Computed values

electron-induced fragmentation of a free Ir(OAc) molecule into a singly charged iridium cation, neutral OAc and 2 outgoing electrons by PBE0-D3(BJ)//ωB97X-D3(BJ) (remark: not checked against measurements; a ground state's spin is unsure) → reaction threshold energy from thermochemistry at 0 K 11.78 eV
the gas-phase dissociative electron attachment e⁻ + ReO2(OMe) → ReO(OMe)⁻ + O by PBE0-D3(BJ)//ωB97X-D3(BJ) (remark: not checked against measurements) → reaction threshold energy from thermochemistry at 0 K 5.26 eV
the gas-phase dissociative electron attachment e⁻ + GeCl3(dmp) → GeCl3 + dmp⁻, dmp: 3-dimethylaminopropyl by PBE0-D3(BJ)//ωB97X-D3(BJ) (remark: not checked against measurements) → reaction threshold energy from thermochemistry at 0 K 3.39 eV
gas-phase dissociative ionization e⁻ + Et2S2 → CH3CH2S⁺ (rearranged) + CH3CH2S + 2 e⁻, parent molecule: diethyl disulfide by PBE0-D3(BJ)//ωB97X-D3(BJ) (remark: not checked against measurements) → reaction threshold energy from thermochemistry at 0 K 9.97 eV
gas-phase dissociative electron attachment e⁻ + AlMeBr2 → AlMeBr + Br⁻ by r²SCAN-D4//ωB97X-D3(BJ) (remark: not checked against measurements) → reaction threshold energy from thermochemistry at 0 K 0.99 eV
gas-phase dissociative ionization e⁻ + MoOCl(OtBu) → MoOCl + OtBu⁺ (rearranged) + 2 e⁻ by ωB97M-V//ωB97X-D3(BJ) (remark: not checked against measurements) → reaction threshold energy from thermochemistry at 0 K 10.07 eV
NH<sub>2</sub>⁻ formation from gaseous SiCl(NH<sub>2</sub>)<sub>2</sub> by electron-induced ion-pair dissociation, leaving SiCl(NH<sub>2</sub>)⁺ by r²SCAN-D4//ωB97X-D3(BJ) (remark: not checked against measurements) → reaction threshold energy from thermochemistry at 0 K 10.80 eV
gas-phase dissociative ionization e⁻ + MoO2(OMe)2 → MoO(OMe)2⁺ + O + 2 e⁻ by r²SCAN-D4//ωB97X-D3(BJ) (remark: not checked against measurements) → reaction threshold energy from thermochemistry at 0 K 13.88 eV
gas-phase reaction e + WF<sub>2</sub>(NH<sub>2</sub>) → WF(NH<sub>2</sub>) + F⁺ + 2e by ωB97M-V//ωB97X-D3(BJ) (remark: not checked against measurements; a ground state's spin is unsure) → reaction threshold energy from thermochemistry at 0 K 23.12 eV
gas-phase dissociative electron attachment e⁻ + Co(OMe) → Co + OCH3⁻ by B2GP-PLYP-D3(BJ)//ωB97X-D3(BJ) (remark: not checked against measurements; a ground state's spin is unsure) → reaction threshold energy from thermochemistry at 0 K 1.08 eV
reaction HfOI(g) + e⁻ → HfI(g) + O⁻(g) by B2GP-PLYP-D3(BJ)//ωB97X-D3(BJ) (remark: not checked against measurements; spin-contaminated) → reaction threshold energy from thermochemistry at 0 K 6.46 eV
gas-phase dissociative ionization e⁻ + Ta(allyl)Cl4 → TaCl4⁺ + allyl + 2 e⁻ by B2GP-PLYP-D3(BJ)//ωB97X-D3(BJ) (remark: not checked against measurements) → reaction threshold energy from thermochemistry at 0 K 9.10 eV
H⁻ formation from gaseous CH<sub>2</sub>OH by electron-induced ion-pair dissociation, leaving HCHO⁺, parent molecule: hydroxymethyl radical by r²SCAN-D4//ωB97X-D3(BJ) (remark: not checked against measurements) → reaction threshold energy from thermochemistry at 0 K 11.33 eV
dissociative (e,2e) ionization of gas-phase Si(NCO)<sub>3</sub> to NCO⁺ and neutral Si(NCO)<sub>2</sub> by ωB97M-V//ωB97X-D3(BJ) (remark: not checked against measurements) → reaction threshold energy from thermochemistry at 0 K 14.76 eV
F⁻ formation from gaseous C<sub>2</sub>F<sub>5</sub>Br by electron-induced ion-pair dissociation, leaving CF<sub>3</sub>CFBr⁺, parent molecule: bromopentafluoroethane by r²SCAN-D4//ωB97X-D3(BJ) (remark: not checked against measurements) → reaction threshold energy from thermochemistry at 0 K 10.36 eV
the gas-phase ion-pair formation e⁻ + TeOBr2 → TeOBr⁺ + Br⁻ + e⁻ by B2GP-PLYP-D3(BJ)//ωB97X-D3(BJ) (remark: not checked against measurements) → reaction threshold energy from thermochemistry at 0 K 7.68 eV